Calculations on the Si–H bond of the cluster SiH(NH₂)₂–H (hydrogen-rich nitride/polysilazane model) oxidized by aqueous H₂O₂ (extra explicit H2O: 3, etchant: 1 mol/L, reaction type: multistep oxidation) with DLPNO-CCSD(T)/CBS//B3LYP-D4 plus ωB97M-V/SMD solvation (remark: this method missed its lab check; in ωB97M-V/SMD it lies below a neighboring minimum, so is no barrier from that side) yield a TS2 free energy vs. free reactants (2 H transfers, 25 °C) of 57.3 kJ/mol.
With ωB97M-V/SMD//B3LYP-D4, we obtain for the aqueous cleavage of the Si-Si bond of SiF3-SiF3 (a cluster model of silicon) by HF (3 further explicit waters, etchant at 1 mol/L, associative path) (remark: this method missed its lab check; no saddle was found, so a constrained structure stands in for it) a ΔG‡ of TS2 (Si–Si scission, 25 °C) measured from the separated reactants of 24.0 kJ/mol.